First-principles data

According to rev-vdW-DF2, CH$_3$C(CH)(CH$_3$)NH$_2$ on W(110) has a nearest-neighbour C_ads–W_surf distance of 2.22 angstrom, a nearest-neighbour H_ads–W_surf distance of 1.97 angstrom, a nearest-neighbour N_ads–W_surf distance of 2.27 angstrom, a length of the C–H bond in the adsorbed state of 1.18 angstrom, a longest intra-adsorbate C-C bond length of 1.55 angstrom and a length of the C–N bond in the adsorbed state of 1.52 angstrom. At the rev-vdW-DF2 level, the band of the skeletal bend at CH bonded to two C and Hf (the 2nd highest in wavenumber of 3 such; 2 modes per cell) at the reacting site after the step Si-H* + Hf(MeCp)2Me(OMe) → Si-Hf(MeCp)2(OMe)* + CH4 on hydrogen-terminated silicon (100)-(2×1) with one hydrogen atom at each end of every dimer (1.2 nm² surface cell) (remark: the product may have lower forms) shows an intensity-weighted harmonic frequency ΣI_iω_i/ΣI_i of 600 1/cm. According to HSE06, a Sn-on-Al substitution (SnAl) in corundum (aluminum oxide) (net spin moment: 0 μB for charge +1, 1 μB for charge 0) (remark: one charge is never the lowest (negative U); such energies were too low in their lab check) has a vertical emission energy for radiative electron capture at charge state +1 of 0.39 eV, a vertical defect-to-conduction-band transition energy, initial charge 0 of 3.96 eV, a vertical emission energy for radiative hole capture at charge state 0 of 4.15 eV and a vertical optical ionization energy, hole to the valence band, initial charge state +1 of 7.72 eV. At the LAK ΔSCF on r2SCAN geometries level, an O atom (neighbours Ga at 1.84 Å (which has 4 O), Ga at 1.95 Å (3 O), Zn at 2.03 Å (4 O), Zn at 2.38 Å (5 O); 3.26 Å from the defect) at an O vacancy (charge 0; the missing O was bonded to 2 Ga and 1 Zn; nearest metals Ga at 1.5 Å, Ga at 1.5 Å, Zn at 2.3 Å, Ga at 2.9 Å and Ga at 3.3 Å) in amorphous gallium zinc oxide with an atomic Ga:Zn ratio of 2:1 (remark: not checked against measurements; a learned potential made the glass) shows an O 1s XPS binding energy shift vs. the mean over O atoms in the defect-free film of -0.14 eV. According to PBEsol on HSE06 geometries, a complex of a Be-on-Ga substitution and a vacant Ga site (BeGa–VGa) in β-gallium(III) oxide (charge -1, spin 1/2, on the Ga site with 4 O at a mean 1.84 Å and the Ga site with 6 O at a mean 2.00 Å, about C1 symmetry, nucleus: O with 1 O at 1.30 Å and 1 Ga at 2.20 Å, with the most spin) (remark: this charge is never the stable one; the ground state is unsure) has a ¹⁷O hyperfine coupling (A$_{xx}$ + A$_{yy}$ + A$_{zz}$)/3 of -20.6 MHz, a uniaxial hyperfine constant b of the oxygen-17 nucleus (A∥ = a + 2b) of -79.2 MHz, an electric quadrupole interaction constant eQV_zz/h of O-17 of 14.1 MHz and an integrated spin magnetization in the atom's Voronoi volume of 0.471 electrons. According to HSE06, La on Hf's site next to Zr on Hf's site in monoclinic HfO2 (P21/c) (charge +2, spin 3/2, about C1 symmetry, nucleus: O with 3 Hf at 2.13 to 2.28 Å and 1 O at 2.37 Å, with the most spin) has a ¹⁷O hyperfine coupling (A$_{xx}$ + A$_{yy}$ + A$_{zz}$)/3 of -15.1 MHz, a uniaxial hyperfine constant b of the oxygen-17 nucleus (A∥ = a + 2b) of -40.3 MHz, an electric quadrupole interaction constant eQV_zz/h of O-17 of -14.1 MHz, a η$_Q$ of 0.18, an integrated spin magnetization in the atom's Voronoi volume of 0.809 electrons and a spin-up minus spin-down s occupation in the atom's PAW sphere of 0.012 electrons. At the LAK on r2SCAN geometries level, a Ga atom (bonded to 5 O; to 6 O without the defect; 3.68 Å from the defect) at an O vacancy (charge 0; the missing O was bonded to 3 Ga; nearest metals Ga at 1.5 Å, Ga at 1.5 Å, Ga at 2.4 Å, Ga at 2.9 Å and Ga at 3.3 Å) in amorphous Ga-Zn oxide (Ga:Zn = 5:1) (remark: such values missed their lab check; a learned potential made the glass) shows a NQCC C_Q for Ga-71 of -20.3 MHz. At the LAK on r2SCAN geometries level, a Zn atom (bonded to 4 O at 1.95 to 2.12 Å) in amorphous multicomponent oxide with In, Ga and Zn cations in a mole ratio of 2:1:2 (defect-free, melt-quenched sample 5) (remark: such values missed their lab check; a learned potential made the glass) shows a ⁶⁷Zn quadrupolar coupling constant C_Q of 19.9 MHz. According to r2SCAN+rVV10, the band of the bend of CH bonded to two C and two Ta (mixed with the C-C stretch of CH bonded to two C and Ta; the highest in wavenumber of 9 such; one mode per cell) at the reacting site after the step RuCp2 → Ru(C5H5)* + C5H5* on adsorbate-free Ta(110) (1.2 nm² surface cell) (remark: the product may have lower forms) has a relative contribution of the named vibration to the band of 63 %. At the HSE06 level, a complex of a Ti-on-Si substitution and a H interstitial defect ($\mathrm{Ti_{Si}}$–$\mathrm{H_{i}}$) in β-silicon nitride (net spin moment: 0 μB for charge -1, 1 μB for charge -2) (remark: such values missed their lab check) shows a lattice relaxation energy in charge state -1, starting from the relaxed structure of charge state -2 of 0.78 eV, a Huang–Rhys factor S for relaxation in charge state -1 from the geometry of charge state -2 of 11, an effective phonon frequency ħΩ for charge state -1 in the -1/-2 configuration coordinate diagram of 59 meV, a lattice relaxation energy in charge state -2, starting from the relaxed structure of charge state -1 of 0.77 eV, a Huang–Rhys factor S for relaxation in charge state -2 from the geometry of charge state -1 of 11 and an effective phonon frequency ħΩ for charge state -2 in the -1/-2 configuration coordinate diagram of 57 meV. According to ωB97X-D3(BJ), gaseous GeH3NHC(CH3)3 has a dipole moment of 0.96 D. At the r2SCAN level, an O atom (neighbours Zn at 1.89 Å (which has 3 O), Ga at 1.94 Å (5 O), Zn at 2.09 Å (4 O), In at 2.17 Å (6 O); 2.84 Å from the defect) at an O vacancy holding one H (charge +1; as H on metal; the missing O was bonded to 3 In and 1 Zn; nearest metals In at 2.2 Å, In at 2.3 Å, Zn at 2.5 Å, In at 2.6 Å and Ga at 3.3 Å) in amorphous In-Ga-Zn oxide (In:Ga:Zn = 4:1:1) (remark: such values missed their lab check; a learned potential made the glass) shows a ¹⁷O NMR quadrupolar coupling parameter C_Q of 3.92 MHz and an asymmetry parameter η of the electric field gradient tensor of 0.48. At the r2SCAN level, beryllium- and hafnium-codoped wurtzite GaN, with 16.7% and 16.7% of cation sites occupied, respectively (cell relaxed to zero stress, single Ga$_{32}$Be$_8$Hf$_8$N$_{48}$ SQS, all units switched together via the layered hexagonal phase) (remark: the same calculation in r2SCAN+rVV10 missed its lab check; real films switch at far lower fields) shows a forward-switching intrinsic E$_c$, from the steepest gradient of the energy–polarization path of 25.7 MV/cm and an ideal coercive field from the steepest point of the switching energy profile, backward of 25.2 MV/cm. According to RPBE//rev-vdW-DF2, the reaction Rh(acac)(cod)* → Rh(cyclo[CH2CH2CHCHCH2CHCHCH])(acac)* + H* on Rh(111) precovered with 15.9 Zn per nm² (1.57 nm² cell, acac: acetylacetonate, cod: 1,5-cyclooctadiene) (remark: the reactant is unbound in this method, so this means little) has an activation energy from the adsorbed reactant of 2.63 eV. At the r2SCAN level, a Zn atom (bonded to 4 O; 3.20 Å from the defect) at interstitial H (charge -1; as a hydroxyl; nearest metals Zn at 2.2 Å, Ga at 2.2 Å, In at 2.7 Å, Zn at 2.8 Å and Ga at 3.1 Å) in amorphous multicomponent oxide with In, Ga and Zn cations in a mole ratio of 1:2:1 (remark: such values missed their lab check; a learned potential made the glass; metals trap two of the electrons, and in HSE06 such forms are almost never as stable as charge +1) shows a ⁶⁷Zn quadrupolar coupling constant C_Q of 24.2 MHz and an asymmetry parameter η of the electric field gradient tensor of 0.63. According to harmonic transition-state theory on r2SCAN+rVV10//rev-vdW-DF2, the reaction AlH3(N(CH3)3)* → AlH2(N(CH3)3)* + H* on Al-terminated Al3Ta(110) precovered with 8.6 CH3O per nm² (supercell area of 1.4 nm²) (remark: the same calculation in rev-vdW-DF2 missed its lab check on clean surfaces' barriers; an adsorbed state may be short-lived; it may split as it lands; the layer has a lower arrangement that the search missed; the surface itself rearranges; the layer rearranges into a higher form than its reference, and a lower one may exist; only an estimate, as no saddle converged; may be too fast, as any rise to the separated fragments isn't counted) has a base-10 logarithm of the forward reaction rate constant in s⁻¹ at 200 °C of 5.0, a base-10 logarithm of the forward reaction rate constant in s⁻¹ at 300 °C of 5.8 and a base-10 logarithm of the forward reaction rate constant in s⁻¹ at 400 °C of 6.4. At the PBEsol ΔSCF on r2SCAN+rVV10 geometries level, a C atom (in C3H8AlO2; bonded to 3 H and C; one of 2 alike) of the adsorbed product of the step O-AlMe(OiPr)* + H2O → O-Al(OH)(OiPr)* + CH4 (earlier: AlMe2(OiPr) monomer binds at O-H and loses Me as CH4) on amorphous Ta$_2$O$_5$ with a surface OH density of 4.7 nm⁻² (adsorbed at a surface density of 0.79 × 10¹⁴ per cm²) (remark: not checked against measurements; one small patch, and a learned potential made the glass; the surface is metastable, as it has a lower form; the product may have lower forms) shows a C 1s core-level shift with respect to C bound to 3 H and one C in gas-phase dimethylaluminum isopropoxide (DMAI) of -1.14 eV. According to RPBE, Ru substituted for W at the (211) twin boundary of C11b-type WSi$_2$ (solute coverage of one atom per 0.85 nm²) (remark: not checked against measurements) has a lowest segregation energy, referenced to a substitutional site in bulk WSi$_2$ (negative values favour segregation) of -0.70 eV. According to HSE06, Co on Ti's site in anatase TiO2 (I41/amd) (net spin 1 μB at charge 0 and 2 μB at charge -1, in a metastable form at charge -1) (remark: the same atoms are lower as another defect; a lower electronic state was found; the host also self-traps holes; such energies were too low in their lab check) has a vertical emission energy for radiative hole capture at charge state -1 of 0.41 eV and a vertical optical ionization energy, hole to the valence band, initial charge state 0 of 2.41 eV. According to PBEsol, (Nd, Al) co-substituted perovskite CaTiO$_3$ (4 Nd on Ca sites and 4 Al on Ti sites per 8 formula units) (one SQS supercell relaxed to zero stress, P1 symmetry, pseudocubic a ≤ b ≤ c) (remark: not checked against measurements; the perovskite cell's tilts and polarity may come from its cation order; includes local shifts around the defects) has an average polar shift of Ti in the a direction of 0.004 angstrom, a b component of the average Ti polar displacement of 0.025 angstrom and an avg. Ti polar shift ∥ c of 0.009 angstrom. According to r2SCAN, a Zr-on-Mo substitution (ZrMo) in AlMo$_3$ (Pm$\bar{3}$n) (remark: not checked against measurements) has a heat of solution of zirconium (references: bulk Zr and bulk Mo) of 0.26 eV. At the r2SCAN with semicore states level, an O atom (bonded to 1 Ga and 2 Zn at 1.85 to 1.91 Å) in amorphous multicomponent oxide with In, Ga and Zn cations in a mole ratio of 1:3:2 (defect-free, melt-quenched sample 6) (remark: such values missed their lab check; a learned potential made the glass) shows a ¹⁷O NMR quadrupolar coupling parameter C_Q of -3.47 MHz. According to HSE06, a Sn-on-Hf substitution (SnHf) in hafnon (hafnium silicate) (charge +1, spin 1/2, about C1 symmetry, nucleus: Si with 4 O at 1.61 to 1.66 Å, 2.94 Å from the atom with the most spin) has an integrated spin magnetization in the atom's Voronoi volume of -0.004 electrons, a spin-up minus spin-down s occupation in the atom's PAW sphere of -0.001 electrons and a net p-electron spin within the atom's projector augmented-wave sphere of -0.003 electrons. According to optB86b-vdW, an antiparallel bilayer of CdI2-type ZnBr2 on HfSe2 in AbC CbA stacking (sites lettered from the bottom, anions in capitals, strained to a common lattice) (remark: not checked against measurements) has a potential step ΔV (upper minus lower vacuum) of 105.1 mV.